Relaxed structures from a DFT study of an adlayer of atomic I on Al/Ru-terminated RuAl(110)

They can include metastable forms and reference structures, such as a clean host or a free molecule. Learned potentials proposed many of the starting structures, and made any amorphous part.

A slab (Al32I5Ru32), relaxed in rev-vdW-DF2 with the first 32 atoms held:
69
Lattice="10.3674 0 0 -3.4558 9.7744 0 0 0 22.5" pbc="T T F"
Ru 0.864 1.222 6
Al 3.456 1.222 6
Ru 6.048 1.222 6
Al 8.639 1.222 6
Al 0 3.665 6
Ru 2.592 3.665 6
Al 5.184 3.665 6
Ru 7.776 3.665 6
Ru -0.864 6.109 6
Al 1.728 6.109 6
Ru 4.32 6.109 6
Al 6.912 6.109 6
Al -1.728 8.553 6
Ru 0.864 8.553 6
Al 3.456 8.553 6
Ru 6.048 8.553 6
Al 0 0 8.116
Ru 2.592 0 8.116
Al 5.184 0 8.116
Ru 7.776 0 8.116
Ru -0.864 2.444 8.116
Al 1.728 2.444 8.116
Ru 4.32 2.444 8.116
Al 6.912 2.444 8.116
Al -1.728 4.887 8.116
Ru 0.864 4.887 8.116
Al 3.456 4.887 8.116
Ru 6.048 4.887 8.116
Ru -2.592 7.331 8.116
Al 0 7.331 8.116
Ru 2.592 7.331 8.116
Al 5.184 7.331 8.116
Ru 0.857 1.222 10.187
Ru 6.052 1.225 10.2
Al 8.636 1.224 10.2
Al 0.011 3.687 10.243
Ru 2.59 3.681 10.224
Al 5.186 3.664 10.213
Ru 7.774 3.66 10.2
Ru -0.855 6.113 10.216
Ru 4.304 6.105 10.224
Ru 0.863 8.543 10.216
Al 3.439 8.535 10.243
Al -1.737 8.559 10.197
Ru 6.045 8.559 10.187
Al 3.458 1.23 10.253
Al 1.727 6.109 10.285
Al 6.904 6.104 10.253
Al 1.754 2.437 12.218
Al -1.717 4.881 12.228
Al 5.199 7.308 12.218
Al 1.737 9.766 12.228
Ru -0.847 2.446 12.308
Al 6.929 2.431 12.338
Al 3.485 4.866 12.333
Al -0.05 7.366 12.282
Al -3.449 9.77 12.303
Ru 4.323 9.758 12.308
Ru 2.578 0.006 12.359
Ru 4.339 2.436 12.396
Ru 6.061 4.872 12.396
Ru 7.765 7.342 12.359
Ru 0.874 4.862 12.641
Ru 2.619 7.33 12.641
I 3.543 1.11 14.628
I 7.046 6.064 14.627
I 0.033 3.158 14.684
I 3.945 8.691 14.684
I 1.136 6.528 14.753

A slab (Al32I5Ru32), relaxed in rev-vdW-DF2 with the first 32 atoms held:
69
Lattice="10.3674 0 0 -3.4558 9.7744 0 0 0 22.5" pbc="T T F"
Ru 0.864 1.222 6
Al 3.456 1.222 6
Ru 6.048 1.222 6
Al 8.639 1.222 6
Al 0 3.665 6
Ru 2.592 3.665 6
Al 5.184 3.665 6
Ru 7.776 3.665 6
Ru -0.864 6.109 6
Al 1.728 6.109 6
Ru 4.32 6.109 6
Al 6.912 6.109 6
Al -1.728 8.553 6
Ru 0.864 8.553 6
Al 3.456 8.553 6
Ru 6.048 8.553 6
Al 0 0 8.116
Ru 2.592 0 8.116
Al 5.184 0 8.116
Ru 7.776 0 8.116
Ru -0.864 2.444 8.116
Al 1.728 2.444 8.116
Ru 4.32 2.444 8.116
Al 6.912 2.444 8.116
Al -1.728 4.887 8.116
Ru 0.864 4.887 8.116
Al 3.456 4.887 8.116
Ru 6.048 4.887 8.116
Ru -2.592 7.331 8.116
Al 0 7.331 8.116
Ru 2.592 7.331 8.116
Al 5.184 7.331 8.116
Ru 0.864 1.222 10.229
Ru 6.048 1.222 10.201
Ru 2.576 3.643 10.168
Al 5.184 3.674 10.234
Ru 7.771 3.669 10.225
Ru -0.864 6.109 10.202
Al 1.735 6.112 10.235
Ru 4.319 6.109 10.213
Al 6.904 6.106 10.235
Ru 0.869 8.549 10.225
Al 3.455 8.544 10.234
Ru 6.064 8.575 10.168
Al 3.455 1.192 10.252
Al 8.641 1.251 10.252
Al -0.028 3.654 10.252
Al -1.7 8.564 10.252
Al 3.384 4.787 12.248
Al 5.255 7.431 12.248
Al 0.019 0.027 12.259
Ru 7.794 0.057 12.316
Al 1.709 2.417 12.259
Ru 4.301 2.387 12.315
Al 6.858 2.505 12.289
Ru 0.815 4.849 12.316
Al 8.562 4.918 12.29
Al 0.077 7.3 12.29
Ru -2.543 7.369 12.316
Al 1.781 9.714 12.288
Ru 5.994 4.924 12.359
Ru 2.644 7.295 12.36
Ru 9.482 2.458 12.716
Ru -0.843 9.76 12.716
I 4.318 6.112 14.57
I 8.464 0.88 14.732
I 3.64 1.559 14.731
I 0.27 3.938 14.733
I -1.99 8.275 14.733

A slab (Al32I6Ru32), relaxed in rev-vdW-DF2 with the first 32 atoms held:
70
Lattice="10.3674 0 0 -3.4558 9.7744 0 0 0 22.5" pbc="T T F"
Ru 0.864 1.222 6
Al 3.456 1.222 6
Ru 6.048 1.222 6
Al 8.639 1.222 6
Al 0 3.665 6
Ru 2.592 3.665 6
Al 5.184 3.665 6
Ru 7.776 3.665 6
Ru -0.864 6.109 6
Al 1.728 6.109 6
Ru 4.32 6.109 6
Al 6.912 6.109 6
Al -1.728 8.553 6
Ru 0.864 8.553 6
Al 3.456 8.553 6
Ru 6.048 8.553 6
Al 0 0 8.116
Ru 2.592 0 8.116
Al 5.184 0 8.116
Ru 7.776 0 8.116
Ru -0.864 2.444 8.116
Al 1.728 2.444 8.116
Ru 4.32 2.444 8.116
Al 6.912 2.444 8.116
Al -1.728 4.887 8.116
Ru 0.864 4.887 8.116
Al 3.456 4.887 8.116
Ru 6.048 4.887 8.116
Ru -2.592 7.331 8.116
Al 0 7.331 8.116
Ru 2.592 7.331 8.116
Al 5.184 7.331 8.116
Ru 6.048 1.222 10.228
Al 5.17 3.649 10.236
Al -0.016 3.652 10.244
Ru 2.598 3.654 10.213
Ru 7.781 3.656 10.206
Ru -0.864 6.109 10.194
Al 1.721 6.109 10.196
Ru 4.32 6.109 10.174
Al 6.919 6.109 10.196
Al -1.712 8.566 10.244
Ru 0.859 8.562 10.206
Al 3.469 8.569 10.236
Ru 6.042 8.564 10.213
Ru 0.864 1.222 10.253
Al 3.453 1.219 10.268
Al 8.643 1.224 10.268
Al 6.906 2.451 12.228
Al 3.387 4.927 12.248
Al 5.252 7.291 12.247
Al 1.734 9.767 12.228
Al 10.333 0.025 12.275
Al 1.763 2.419 12.275
Ru 0.822 4.878 12.299
Ru 6.026 4.862 12.286
Al 8.588 4.914 12.274
Ru -2.55 7.34 12.299
Al 0.052 7.304 12.274
Ru 2.613 7.356 12.286
Ru -0.856 2.46 12.625
Ru 4.331 2.466 12.612
Ru -0.872 9.758 12.625
Ru 4.309 9.752 12.612
I 3.976 0.864 14.743
I 8.12 1.579 14.744
I 0.621 3.712 14.682
I 5.021 4.257 14.653
I 3.62 7.96 14.653
I -2.348 8.505 14.682

A slab (Al32I6Ru32), relaxed in rev-vdW-DF2 with the first 32 atoms held:
70
Lattice="10.3674 0 0 -3.4558 9.7744 0 0 0 22.5" pbc="T T F"
Ru 0.864 1.222 6
Al 3.456 1.222 6
Ru 6.048 1.222 6
Al 8.639 1.222 6
Al 0 3.665 6
Ru 2.592 3.665 6
Al 5.184 3.665 6
Ru 7.776 3.665 6
Ru -0.864 6.109 6
Al 1.728 6.109 6
Ru 4.32 6.109 6
Al 6.912 6.109 6
Al -1.728 8.553 6
Ru 0.864 8.553 6
Al 3.456 8.553 6
Ru 6.048 8.553 6
Al 0 0 8.116
Ru 2.592 0 8.116
Al 5.184 0 8.116
Ru 7.776 0 8.116
Ru -0.864 2.444 8.116
Al 1.728 2.444 8.116
Ru 4.32 2.444 8.116
Al 6.912 2.444 8.116
Al -1.728 4.887 8.116
Ru 0.864 4.887 8.116
Al 3.456 4.887 8.116
Ru 6.048 4.887 8.116
Ru -2.592 7.331 8.116
Al 0 7.331 8.116
Ru 2.592 7.331 8.116
Al 5.184 7.331 8.116
Ru 0.865 1.217 10.2
Al 3.441 1.21 10.242
Ru 6.041 1.224 10.184
Al 8.628 1.23 10.184
Al 0.011 3.69 10.238
Ru 2.586 3.676 10.219
Al 5.18 3.668 10.197
Ru 7.771 3.67 10.184
Ru -0.862 6.12 10.239
Ru 4.308 6.111 10.219
Al 6.918 6.127 10.242
Ru 0.854 8.547 10.239
Al 3.436 8.534 10.238
Ru 6.052 8.553 10.2
Al 1.731 6.107 10.279
Al -1.734 8.557 10.272
Al 10.322 0.032 12.238
Al 1.754 2.43 12.229
Al -1.697 4.875 12.23
Al 5.205 7.31 12.229
Al 1.75 9.75 12.23
Ru 4.327 2.427 12.307
Al 6.927 2.433 12.282
Ru -0.866 2.455 12.286
Al 3.492 4.862 12.316
Ru 6.066 4.886 12.307
Al -0.022 7.346 12.274
Ru 4.308 9.772 12.286
Ru 2.607 0.008 12.599
Ru 0.883 4.857 12.632
Ru 2.627 7.323 12.633
Ru 7.773 7.314 12.599
I 4.038 1.263 14.672
I 0.078 3.111 14.662
I 7.067 5.546 14.672
I 4.004 8.664 14.662
I -2.318 8.97 14.707
I 1.174 6.5 14.762

A slab (Al32I6Ru32), relaxed in rev-vdW-DF2 with the first 32 atoms held:
70
Lattice="10.3674 0 0 -3.4558 9.7744 0 0 0 22.5" pbc="T T F"
Ru 0.864 1.222 6
Al 3.456 1.222 6
Ru 6.048 1.222 6
Al 8.639 1.222 6
Al 0 3.665 6
Ru 2.592 3.665 6
Al 5.184 3.665 6
Ru 7.776 3.665 6
Ru -0.864 6.109 6
Al 1.728 6.109 6
Ru 4.32 6.109 6
Al 6.912 6.109 6
Al -1.728 8.553 6
Ru 0.864 8.553 6
Al 3.456 8.553 6
Ru 6.048 8.553 6
Al 0 0 8.116
Ru 2.592 0 8.116
Al 5.184 0 8.116
Ru 7.776 0 8.116
Ru -0.864 2.444 8.116
Al 1.728 2.444 8.116
Ru 4.32 2.444 8.116
Al 6.912 2.444 8.116
Al -1.728 4.887 8.116
Ru 0.864 4.887 8.116
Al 3.456 4.887 8.116
Ru 6.048 4.887 8.116
Ru -2.592 7.331 8.116
Al 0 7.331 8.116
Ru 2.592 7.331 8.116
Al 5.184 7.331 8.116
Ru 0.847 1.236 10.194
Al 3.463 1.22 10.238
Ru 6.034 1.239 10.237
Al 8.621 1.194 10.244
Al 0.02 3.695 10.236
Ru 2.612 3.656 10.231
Ru 7.78 3.658 10.224
Ru -0.871 6.115 10.193
Al 1.703 6.077 10.236
Ru 4.311 6.107 10.213
Al 6.884 6.084 10.242
Ru 0.879 8.542 10.186
Ru 6.053 8.547 10.202
Al -1.728 8.572 10.186
Al 3.477 8.58 10.241
Al 5.202 3.673 10.274
Al 1.75 2.455 12.248
Al -1.707 4.893 12.236
Al 0.007 0.003 12.302
Ru 2.589 0.014 12.294
Al 6.951 2.43 12.312
Ru -0.819 2.484 12.297
Al 3.456 4.871 12.253
Al -0.049 7.345 12.254
Ru 2.552 7.273 12.284
Al 5.134 7.348 12.27
Ru 7.758 7.327 12.283
Al 1.786 9.728 12.266
Ru 4.336 9.772 12.46
Ru 4.329 2.422 12.655
Ru 0.868 4.893 12.704
Ru 6.066 4.899 12.678
I 3.477 0.663 14.669
I -0.118 3.325 14.717
I 7.339 6.364 14.683
I 1.776 6.524 14.703
I 4.841 3.894 14.818
I 4.392 9.685 15.096

A slab (Al32I6Ru32), relaxed in rev-vdW-DF2 with the first 32 atoms held:
70
Lattice="10.3674 0 0 -3.4558 9.7744 0 0 0 22.5" pbc="T T F"
Ru 0.864 1.222 6
Al 3.456 1.222 6
Ru 6.048 1.222 6
Al 8.639 1.222 6
Al 0 3.665 6
Ru 2.592 3.665 6
Al 5.184 3.665 6
Ru 7.776 3.665 6
Ru -0.864 6.109 6
Al 1.728 6.109 6
Ru 4.32 6.109 6
Al 6.912 6.109 6
Al -1.728 8.553 6
Ru 0.864 8.553 6
Al 3.456 8.553 6
Ru 6.048 8.553 6
Al 0 0 8.116
Ru 2.592 0 8.116
Al 5.184 0 8.116
Ru 7.776 0 8.116
Ru -0.864 2.444 8.116
Al 1.728 2.444 8.116
Ru 4.32 2.444 8.116
Al 6.912 2.444 8.116
Al -1.728 4.887 8.116
Ru 0.864 4.887 8.116
Al 3.456 4.887 8.116
Ru 6.048 4.887 8.116
Ru -2.592 7.331 8.116
Al 0 7.331 8.116
Ru 2.592 7.331 8.116
Al 5.184 7.331 8.116
Ru 0.868 1.215 10.223
Ru 6.067 1.212 10.23
Al 3.475 1.252 10.236
Al -0.029 3.641 10.241
Al 5.159 3.634 10.235
Ru 2.584 3.672 10.193
Ru 7.766 3.664 10.213
Ru -0.86 6.104 10.202
Al 1.727 6.129 10.186
Ru 4.334 6.099 10.186
Al 6.933 6.137 10.24
Al -1.746 8.526 10.244
Ru 0.847 8.568 10.194
Al 3.463 8.551 10.239
Ru 6.034 8.569 10.237
Al 8.657 1.229 10.274
Al 5.205 0.012 12.249
Al 1.747 2.451 12.235
Ru 2.637 0.042 12.297
Al 6.91 2.427 12.251
Ru 6.006 4.829 12.282
Ru 0.845 4.885 12.283
Al 3.405 4.902 12.255
Al 8.588 4.904 12.271
Al 0.007 7.336 12.302
Ru 2.589 7.346 12.294
Al 5.241 7.285 12.265
Al -3.417 9.762 12.312
Ru -2.577 7.328 12.46
Ru -0.846 2.456 12.676
Ru 4.322 2.45 12.704
Ru 4.329 9.754 12.653
I 3.335 0.884 14.716
I 0.426 3.919 14.683
I 5.235 4.08 14.702
I 3.487 7.989 14.669
I 8.289 1.456 14.814
I -2.518 7.242 15.098

A slab (Al32I7Ru32), relaxed in rev-vdW-DF2 with the first 32 atoms held:
71
Lattice="10.3674 0 0 -3.4558 9.7744 0 0 0 22.5" pbc="T T F"
Ru 0.864 1.222 6
Al 3.456 1.222 6
Ru 6.048 1.222 6
Al 8.639 1.222 6
Al 0 3.665 6
Ru 2.592 3.665 6
Al 5.184 3.665 6
Ru 7.776 3.665 6
Ru -0.864 6.109 6
Al 1.728 6.109 6
Ru 4.32 6.109 6
Al 6.912 6.109 6
Al -1.728 8.553 6
Ru 0.864 8.553 6
Al 3.456 8.553 6
Ru 6.048 8.553 6
Al 0 0 8.116
Ru 2.592 0 8.116
Al 5.184 0 8.116
Ru 7.776 0 8.116
Ru -0.864 2.444 8.116
Al 1.728 2.444 8.116
Ru 4.32 2.444 8.116
Al 6.912 2.444 8.116
Al -1.728 4.887 8.116
Ru 0.864 4.887 8.116
Al 3.456 4.887 8.116
Ru 6.048 4.887 8.116
Ru -2.592 7.331 8.116
Al 0 7.331 8.116
Ru 2.592 7.331 8.116
Al 5.184 7.331 8.116
Ru 0.869 1.224 10.197
Ru 6.04 1.231 10.2
Al 8.63 1.228 10.181
Al 0.009 3.688 10.228
Ru 2.587 3.666 10.227
Ru 7.764 3.669 10.2
Ru -0.862 6.12 10.212
Ru 4.318 6.113 10.227
Ru 0.854 8.547 10.212
Al 3.437 8.537 10.228
Ru 6.047 8.547 10.197
Al 3.458 1.226 10.261
Al 5.184 3.666 10.267
Al 1.726 6.11 10.253
Al 6.909 6.105 10.261
Al -1.738 8.56 10.258
Al 10.295 0.051 12.202
Al 1.781 2.412 12.248
Al -1.692 4.871 12.182
Al 3.405 4.923 12.217
Al 5.231 7.292 12.248
Al -0.039 7.359 12.235
Al 1.755 9.746 12.182
Al 6.939 2.424 12.282
Ru -0.865 2.467 12.275
Ru 4.297 9.768 12.275
Ru 4.341 2.443 12.518
Ru 6.055 4.868 12.518
Ru -2.589 7.333 12.494
Ru -0.865 9.771 12.494
Ru 0.86 4.872 12.551
Ru 2.605 7.34 12.551
I 4.226 0.68 14.62
I 0.279 3.061 14.613
I 4.384 4.231 14.642
I 7.68 5.563 14.62
I 4.118 8.491 14.613
I -2.508 9.104 14.599
I 1.103 6.551 14.671

A slab (Al32I7Ru32), relaxed in rev-vdW-DF2 with the first 32 atoms held:
71
Lattice="10.3674 0 0 -3.4558 9.7744 0 0 0 22.5" pbc="T T F"
Ru 0.864 1.222 6
Al 3.456 1.222 6
Ru 6.048 1.222 6
Al 8.639 1.222 6
Al 0 3.665 6
Ru 2.592 3.665 6
Al 5.184 3.665 6
Ru 7.776 3.665 6
Ru -0.864 6.109 6
Al 1.728 6.109 6
Ru 4.32 6.109 6
Al 6.912 6.109 6
Al -1.728 8.553 6
Ru 0.864 8.553 6
Al 3.456 8.553 6
Ru 6.048 8.553 6
Al 0 0 8.116
Ru 2.592 0 8.116
Al 5.184 0 8.116
Ru 7.776 0 8.116
Ru -0.864 2.444 8.116
Al 1.728 2.444 8.116
Ru 4.32 2.444 8.116
Al 6.912 2.444 8.116
Al -1.728 4.887 8.116
Ru 0.864 4.887 8.116
Al 3.456 4.887 8.116
Ru 6.048 4.887 8.116
Ru -2.592 7.331 8.116
Al 0 7.331 8.116
Ru 2.592 7.331 8.116
Al 5.184 7.331 8.116
Ru 0.864 1.222 10.228
Ru 6.048 1.222 10.208
Al 5.162 3.643 10.217
Ru 2.6 3.661 10.232
Ru 7.762 3.654 10.171
Ru -0.864 6.109 10.23
Al 1.706 6.078 10.235
Ru 4.32 6.109 10.182
Al 6.933 6.14 10.235
Ru 0.878 8.564 10.171
Al 3.478 8.575 10.217
Ru 6.04 8.557 10.232
Al 3.455 1.213 10.268
Al 8.64 1.231 10.268
Al -0.003 3.673 10.274
Al -1.724 8.545 10.274
Al 10.302 0.047 12.207
Al 1.793 2.396 12.207
Al 6.895 2.45 12.194
Al 8.521 4.851 12.199
Al 0.118 7.367 12.199
Al 1.745 9.767 12.194
Ru 5.972 4.847 12.264
Al 3.347 4.931 12.27
Al 5.292 7.287 12.27
Ru 2.667 7.371 12.264
Ru 9.48 2.459 12.502
Ru 0.785 4.878 12.459
Ru -2.513 7.34 12.459
Ru -0.84 9.759 12.502
Ru 4.369 2.478 12.604
Ru 4.27 9.74 12.604
I -0.864 6.109 14.498
I 1.002 3.167 14.637
I -2.726 9.053 14.636
I 4.085 0.717 14.66
I 8.012 1.728 14.66
I 5.023 4.252 14.675
I 3.617 7.967 14.675

A slab (Al32I7Ru32), relaxed in rev-vdW-DF2 with the first 32 atoms held:
71
Lattice="10.3674 0 0 -3.4558 9.7744 0 0 0 22.5" pbc="T T F"
Ru 0.864 1.222 6
Al 3.456 1.222 6
Ru 6.048 1.222 6
Al 8.639 1.222 6
Al 0 3.665 6
Ru 2.592 3.665 6
Al 5.184 3.665 6
Ru 7.776 3.665 6
Ru -0.864 6.109 6
Al 1.728 6.109 6
Ru 4.32 6.109 6
Al 6.912 6.109 6
Al -1.728 8.553 6
Ru 0.864 8.553 6
Al 3.456 8.553 6
Ru 6.048 8.553 6
Al 0 0 8.116
Ru 2.592 0 8.116
Al 5.184 0 8.116
Ru 7.776 0 8.116
Ru -0.864 2.444 8.116
Al 1.728 2.444 8.116
Ru 4.32 2.444 8.116
Al 6.912 2.444 8.116
Al -1.728 4.887 8.116
Ru 0.864 4.887 8.116
Al 3.456 4.887 8.116
Ru 6.048 4.887 8.116
Ru -2.592 7.331 8.116
Al 0 7.331 8.116
Ru 2.592 7.331 8.116
Al 5.184 7.331 8.116
Ru 0.846 1.243 10.224
Al 3.421 1.179 10.225
Ru 6.021 1.22 10.184
Ru 2.591 3.643 10.171
Ru 7.785 3.646 10.247
Al -0.01 3.679 10.245
Al 5.204 3.707 10.244
Ru -0.863 6.132 10.171
Al 1.737 6.096 10.245
Ru 4.31 6.129 10.246
Al 6.891 6.068 10.244
Ru 0.881 8.532 10.224
Al -1.694 8.596 10.224
Ru 6.074 8.554 10.184
Al 8.61 1.204 10.282
Al 3.484 8.57 10.281
Al 5.157 0.021 12.205
Al 6.793 2.4 12.243
Al 3.42 4.831 12.225
Al -1.691 4.945 12.225
Al 5.3 7.373 12.244
Al -3.43 9.754 12.205
Ru 4.23 2.394 12.261
Al 1.637 2.481 12.273
Al 0.091 7.293 12.273
Ru -2.502 7.381 12.261
Ru 9.434 2.43 12.415
Ru 0.864 4.887 12.374
Ru 6.048 4.887 12.448
Ru 2.661 7.344 12.413
Ru 7.776 0 12.592
Ru 2.592 0 12.677
I 9.457 0.809 14.643
I 7.572 3.853 14.553
I 4.529 5.917 14.557
I 2.64 8.96 14.642
I 3.324 1.74 14.674
I -1.594 8.033 14.674
I 0.865 4.887 15.017

A slab (Al32I7Ru32), relaxed in rev-vdW-DF2 with the first 32 atoms held:
71
Lattice="10.3674 0 0 -3.4558 9.7744 0 0 0 22.5" pbc="T T F"
Ru 0.864 1.222 6
Al 3.456 1.222 6
Ru 6.048 1.222 6
Al 8.639 1.222 6
Al 0 3.665 6
Ru 2.592 3.665 6
Al 5.184 3.665 6
Ru 7.776 3.665 6
Ru -0.864 6.109 6
Al 1.728 6.109 6
Ru 4.32 6.109 6
Al 6.912 6.109 6
Al -1.728 8.553 6
Ru 0.864 8.553 6
Al 3.456 8.553 6
Ru 6.048 8.553 6
Al 0 0 8.116
Ru 2.592 0 8.116
Al 5.184 0 8.116
Ru 7.776 0 8.116
Ru -0.864 2.444 8.116
Al 1.728 2.444 8.116
Ru 4.32 2.444 8.116
Al 6.912 2.444 8.116
Al -1.728 4.887 8.116
Ru 0.864 4.887 8.116
Al 3.456 4.887 8.116
Ru 6.048 4.887 8.116
Ru -2.592 7.331 8.116
Al 0 7.331 8.116
Ru 2.592 7.331 8.116
Al 5.184 7.331 8.116
Ru 0.858 1.229 10.201
Ru 6.037 1.237 10.209
Al 8.615 1.202 10.223
Ru 2.594 3.648 10.214
Al 0.016 3.699 10.224
Ru 7.777 3.661 10.209
Ru -0.871 6.129 10.214
Al 1.707 6.079 10.223
Ru 4.314 6.117 10.209
Ru 0.865 8.549 10.201
Ru 6.054 8.541 10.209
Al 3.475 8.576 10.223
Al 3.456 1.211 10.257
Al 5.194 3.675 10.265
Al 6.897 6.103 10.265
Al -1.733 8.566 10.257
Al 10.292 0.049 12.213
Al -1.691 4.883 12.188
Al 3.411 4.897 12.188
Al 1.796 9.73 12.213
Al 1.77 2.432 12.25
Al 6.935 2.435 12.287
Ru -0.834 2.49 12.268
Al -0.049 7.348 12.25
Ru 2.554 7.289 12.267
Al 5.154 7.345 12.287
Ru 7.772 0.003 12.418
Ru 2.588 0.003 12.518
Ru 4.326 2.438 12.505
Ru 6.044 4.89 12.53
Ru 7.762 7.342 12.505
Ru 0.86 4.89 12.632
I 4.177 0.706 14.608
I 4.411 4.209 14.627
I 7.677 5.571 14.627
I -2.457 9.075 14.608
I 0.208 3.135 14.651
I 1.512 6.646 14.651
I 7.772 0.001 15.061

A slab (Al32I8Ru32), relaxed in rev-vdW-DF2 with the first 32 atoms held:
72
Lattice="10.3674 0 0 -3.4558 9.7744 0 0 0 22.5" pbc="T T F"
Ru 0.864 1.222 6
Al 3.456 1.222 6
Ru 6.048 1.222 6
Al 8.639 1.222 6
Al 0 3.665 6
Ru 2.592 3.665 6
Al 5.184 3.665 6
Ru 7.776 3.665 6
Ru -0.864 6.109 6
Al 1.728 6.109 6
Ru 4.32 6.109 6
Al 6.912 6.109 6
Al -1.728 8.553 6
Ru 0.864 8.553 6
Al 3.456 8.553 6
Ru 6.048 8.553 6
Al 0 0 8.116
Ru 2.592 0 8.116
Al 5.184 0 8.116
Ru 7.776 0 8.116
Ru -0.864 2.444 8.116
Al 1.728 2.444 8.116
Ru 4.32 2.444 8.116
Al 6.912 2.444 8.116
Al -1.728 4.887 8.116
Ru 0.864 4.887 8.116
Al 3.456 4.887 8.116
Ru 6.048 4.887 8.116
Ru -2.592 7.331 8.116
Al 0 7.331 8.116
Ru 2.592 7.331 8.116
Al 5.184 7.331 8.116
Ru 0.863 1.221 10.21
Al 3.459 1.218 10.244
Ru 6.048 1.22 10.208
Al 8.636 1.223 10.243
Al 0.004 3.662 10.244
Ru 2.592 3.664 10.208
Al 5.18 3.667 10.244
Ru 7.775 3.664 10.209
Ru -0.864 6.107 10.208
Al 1.724 6.11 10.243
Ru 4.319 6.108 10.209
Al 6.915 6.106 10.244
Al 3.459 8.549 10.244
Al -1.731 8.554 10.243
Ru 0.863 8.551 10.209
Ru 6.047 8.551 10.209
Al 10.313 0.037 12.199
Al 1.782 2.405 12.2
Al 6.858 2.479 12.198
Al -1.675 4.849 12.2
Al 3.401 4.924 12.198
Al 5.237 7.291 12.2
Al -0.054 7.367 12.199
Al 1.78 9.736 12.2
Ru 7.777 -0.001 12.474
Ru 4.321 2.442 12.473
Ru 9.502 2.443 12.475
Ru 0.865 4.886 12.474
Ru 6.047 4.886 12.474
Ru -2.59 7.33 12.474
Ru 2.591 7.33 12.474
Ru -0.865 9.773 12.474
I 4.21 0.687 14.603
I 7.882 1.755 14.604
I 0.754 3.13 14.602
I 4.427 4.198 14.603
I 7.665 5.574 14.603
I 0.971 6.642 14.603
I 4.21 8.017 14.602
I -2.484 9.085 14.603

A slab (Al32I8Ru32), relaxed in rev-vdW-DF2 with the first 32 atoms held:
72
Lattice="10.3674 0 0 -3.4558 9.7744 0 0 0 22.5" pbc="T T F"
Ru 0.864 1.222 6
Al 3.456 1.222 6
Ru 6.048 1.222 6
Al 8.639 1.222 6
Al 0 3.665 6
Ru 2.592 3.665 6
Al 5.184 3.665 6
Ru 7.776 3.665 6
Ru -0.864 6.109 6
Al 1.728 6.109 6
Ru 4.32 6.109 6
Al 6.912 6.109 6
Al -1.728 8.553 6
Ru 0.864 8.553 6
Al 3.456 8.553 6
Ru 6.048 8.553 6
Al 0 0 8.116
Ru 2.592 0 8.116
Al 5.184 0 8.116
Ru 7.776 0 8.116
Ru -0.864 2.444 8.116
Al 1.728 2.444 8.116
Ru 4.32 2.444 8.116
Al 6.912 2.444 8.116
Al -1.728 4.887 8.116
Ru 0.864 4.887 8.116
Al 3.456 4.887 8.116
Ru 6.048 4.887 8.116
Ru -2.592 7.331 8.116
Al 0 7.331 8.116
Ru 2.592 7.331 8.116
Al 5.184 7.331 8.116
Ru 0.863 1.221 10.248
Al 3.435 1.193 10.246
Ru 6.047 1.222 10.171
Al 8.659 1.25 10.247
Al -0.021 3.637 10.246
Ru 2.592 3.665 10.171
Al 5.203 3.693 10.244
Ru 7.775 3.665 10.248
Ru -0.865 6.109 10.172
Al 1.748 6.137 10.245
Ru 4.319 6.109 10.248
Al 6.892 6.082 10.246
Al 3.436 8.525 10.246
Al -1.709 8.58 10.247
Ru 0.864 8.553 10.248
Ru 6.047 8.552 10.172
Al 5.223 0.05 12.235
Al 6.876 2.392 12.235
Al 1.766 2.494 12.234
Al 3.419 4.835 12.235
Al -1.693 4.939 12.234
Al -0.038 7.278 12.235
Al 5.221 7.382 12.235
Al 6.876 9.721 12.235
Ru 7.776 0 12.326
Ru 4.32 2.444 12.326
Ru 0.864 4.888 12.325
Ru -2.592 7.331 12.328
Ru 2.592 0 12.449
Ru 6.048 4.888 12.449
Ru 2.592 7.331 12.45
Ru -0.864 2.444 12.451
I 0.864 1.222 14.464
I 7.774 3.666 14.465
I 4.32 6.109 14.465
I 0.864 8.553 14.464
I 7.775 0.001 14.976
I 4.319 2.444 14.977
I 0.862 4.888 14.975
I -2.592 7.331 14.979

A slab (Al32I9Ru32), relaxed in rev-vdW-DF2 with the first 32 atoms held:
73
Lattice="10.3674 0 0 -3.4558 9.7744 0 0 0 22.5" pbc="T T F"
Ru 0.864 1.222 6
Al 3.456 1.222 6
Ru 6.048 1.222 6
Al 8.639 1.222 6
Al 0 3.665 6
Ru 2.592 3.665 6
Al 5.184 3.665 6
Ru 7.776 3.665 6
Ru -0.864 6.109 6
Al 1.728 6.109 6
Ru 4.32 6.109 6
Al 6.912 6.109 6
Al -1.728 8.553 6
Ru 0.864 8.553 6
Al 3.456 8.553 6
Ru 6.048 8.553 6
Al 0 0 8.116
Ru 2.592 0 8.116
Al 5.184 0 8.116
Ru 7.776 0 8.116
Ru -0.864 2.444 8.116
Al 1.728 2.444 8.116
Ru 4.32 2.444 8.116
Al 6.912 2.444 8.116
Al -1.728 4.887 8.116
Ru 0.864 4.887 8.116
Al 3.456 4.887 8.116
Ru 6.048 4.887 8.116
Ru -2.592 7.331 8.116
Al 0 7.331 8.116
Ru 2.592 7.331 8.116
Al 5.184 7.331 8.116
Ru 2.592 3.665 10.1
Ru 0.861 1.218 10.194
Al 3.453 1.205 10.236
Ru 6.06 1.213 10.23
Al -0.014 3.658 10.236
Al 5.198 3.673 10.236
Ru 7.776 3.665 10.241
Ru -0.876 6.118 10.23
Al 1.73 6.125 10.236
Ru 4.322 6.113 10.194
Ru 0.864 8.553 10.241
Ru 6.048 8.553 10.214
Al 8.631 1.227 10.287
Al 6.92 6.104 10.287
Al -1.72 8.546 10.287
Al 3.448 8.559 10.287
Al 1.795 2.538 12.098
Al 3.389 4.792 12.098
Al 5.111 0.042 12.234
Al 6.847 2.498 12.234
Al -1.664 4.832 12.234
Al 0.073 7.289 12.234
Al 5.194 7.346 12.172
Al 6.901 9.76 12.172
Ru 2.522 0.045 12.431
Ru -0.798 2.393 12.431
Ru 4.325 2.44 12.361
Ru 0.859 4.891 12.36
Ru 5.982 4.938 12.431
Ru 2.662 7.286 12.431
Ru 7.753 7.347 12.744
Ru 4.343 9.758 12.744
I 1.12 1.584 14.384
I 4.064 5.747 14.384
I 8.044 1.992 14.632
I 7.506 5.338 14.633
I -0.803 8.249 14.633
I 2.531 8.857 14.633
I 6.048 8.553 14.676
I 4.441 2.358 15.066
I 0.742 4.973 15.066
